Simulation summary

compound & space group & case & method & remark & static dielectric constant κ & observed \\
\hline
Al2PAs & P3m1 & -3% uniaxial strain along [0001], other dimensions held & PBEsol & - & 11.0 & - \\
BAlN2 & P3m1, no. 156 & - & PBE & - & 10.7 & - \\
fluorite CdF2 & Fm-3m, no. 225 & - & PBE & - & 9.1 & static permittivity = 8.33 (300 K, at 0.1-10 MHz) \\
GaAlN2 & R3m & at 0.5 GPa & PBE & - & 9.5 & - \\
Tl2SiF6 & Fm-3m, no. 225 & - & r2SCAN & - & 12.2 & - \\
HgZn3S4 & Pm & - & PBEsol & doubtful & 10.9 & - \\
GeSi5N8 & I-4 & at 4 GPa & PBEsol & - & 9.8 & - \\
ordered Cd0.25Mg0.25Zn0.5Se & P-42m, no. 111 & +2.4% biaxial strain in (110), no Poisson relaxation & PBE & doubtful & 10.9 & - \\
In2AlP3 & Imm2, no. 44 & - & PBEsol & doubtful & 12.8 & - \\
CSiO4 & I-4, no. 82 & - & PBE & - & 5.0 & - \\
CaI2 & Pnnm, no. 58 & - & r2SCAN+D4 & - & 7.1 & - \\
Rb2PtC2 & P-3m1, no. 164 & same cell size and shape as K2PtC2 & PBE & doubtful & 11.4 & - \\
ordered BeCdSe0.5Te1.5 & C2, no. 5 & - & PBEsol & - & 10.7 & - \\
Mo2S3Se & P3m1 & +1% uniaxial strain along [11-20] & PBE+D3(BJ) & doubtful & 13.6 & - \\
ordered LiCl0.5Br0.5 & P3m1, no. 156 & +1% biaxial strain parallel to (0001) & r2SCAN & - & 4.7 & - \\
ordered Sc0.5In0.5N & R-3m, no. 166 & - & PBEsol & - & 42.9 & - \\
InAl2P3 & I-4m2, no. 119 & - & LDA & - & 11.4 & - \\
ordered Sc0.5Al0.5YN2 & P-42m, no. 111 & - & PBE & doubtful & 12.9 & - \\
ordered In0.25Ga0.25Al0.5N & P-42m, no. 111 & [110], [001] shear strain component = +4.5% & r2SCAN+D3(BJ) & - & 9.5 & - \\
Al2Te3 & R3, no. 146 & - & PBEsol & doubtful & 12.5 & - \\
HfSiC2 & P63mc, no. 186 & at 7.5 gigapascals & PBEsol & doubtful & 19.0 & - \\
cubic Li3Bi & - & - & PBE & doubtful & 27.7 & - \\
ordered Mg0.75Cd0.25S & P-43m, no. 215 & -4.5% biaxial strain parallel to (111) & PBEsol & - & 7.0 & - \\
NaCl & - & - & PBE & - & 6.5 & static permittivity = 5.9 (halite, at 1 MHz) \\